Simulation summary

We ran r2SCAN meta-GGA on hexagonal InIrDy (P-62m) and found that its D(E_F) with spin-orbit interaction is 0.61 per eV per atom. We ran r2SCAN meta-GGA on triclinic CdHgNa2F8 (P-1) and found that its D(E_F) with spin-orbit interaction is 0.22 per eV per atom.